First-principles data

crystal & space group & case & method & remark & result \\
\hline
Y₄PbPTe₂ & Imma & - & HSE06 & - & calculated band gap 0.00 eV \\
Tl2CuMnCl6 & C2/m & spins 120° spiral & r2SCAN & doubtful & energy relative to the solution from a ferromagnetic initial guess 96.12 meV per Mn atom \\
Y₆As₂SbBi₃ & C2/m & -4.5% uniaxial deformation along [100], cell otherwise fixed & MS1 & - & density of states within about 0.4 eV of the Fermi energy 0.151 states/eV per atom \\
Au₂ScInS₄ & P222₁ & lattice parameters set to Ag₂ScInS₄ values & optPBE-vdW & - & calculated band gap 1.17 eV \\
tetragonal scheelite bismuth vanadate & - & under biaxial strain of +1.6% in the (001) plane & PBEsol & - & directionally averaged hole effective mass (harmonic mean) 1.116 m_0; E_strain 4.267 meV per atom; average in-plane normal stress (+ tensile, − compressive) 3.321 GPa \\
Na₃NbSe₂Te₂ & Fmm2 & - & PBEsol+D3(BJ) & - & average electron effective mass 0.74 m_0 \\
Ge₂TeS₃ & C2 & -0.5% [010] uniaxial strain & HSE06 & - & lattice constant a 10.78 Å; unit-cell edge length b 5.759 Å; unit cell dimension c 6.149 Å; mass density 3.700 g/cc; ⟨d_NN⟩ 2.287 Å; shortest bond length from Ge to its first coordination sphere 2.231 Å \\
DyIrInGa₄ & P4/mmm & - & PBEsol & - & mass density 9.603 g/cc; ⟨d_NN⟩ 2.684 Å; lattice constant a 4.381 Å; unit cell dimension c 6.742 Å; mean Dy-site bond distance (CN = 14) 3.082 Å \\
gallium(II) sulfide & P6₃/mmc & initial structure: NiAs type & RPA@r²SCAN & doubtful: it includes the strain energy of another functional's geometry & E − E(Pnnm) 345.8 meV per atom \\
V7Co & Pm-3 & - & MACE-MPA-0 (machine-learned potential) & - & incompressibility 156 GPa \\
ScNiBi2 & P4/nmm & - & r2SCAN & - & lattice constant a 4.458 Å; unit cell dimension c 8.984 Å; mass density 9.701 g/cc; ⟨d_NN⟩ 2.847 Å; shortest bond length from Ni to its first coordination sphere 2.629 Å; distance from nickel to the furthest atom in its first coordination sphere 3.153 Å \\
W₂PtAl₃ & R3̄m & - & HSE06 & - & density of states within about 0.2 eV of the Fermi energy 0.367 states/eV per atom \\